{"compound": "hexagonal boron nitride", "system": "C–vacancy defect pair (C_N–V_B), at the measured lattice, charge -1, spin 1/2, about C1 symmetry, nucleus: B with 2 N at 1.40 to 1.45 Å and 1 C at 1.56 Å, 1.56 Å from the atom with the most spin", "method": "r2SCAN on HSE06 geometries", "remark": "a lower, rearranged state exists", "quadrupole coupling eQVzz/h of ¹¹B [MHz]": 4.02, "net spin on the atom (in its Voronoi cell) [electrons]": 0.063}
{"compound": "3C-carborundum", "space_group": "F-43m", "system": "B–H defect pair (B_C–H_i), 3C polytype, charge +1, spin 1/2, about C2v symmetry, nucleus: B with 1 H at 1.18 Å and 4 Si at 2.01 to 2.03 Å, part of the defect and with the most spin", "method": "r2SCAN on HSE06 geometries", "remark": "probably depends on the cell's size", "quadrupole coupling eQVzz/h of ¹¹B [MHz]": -0.78, "net spin on the atom (in its Voronoi cell) [electrons]": 0.185}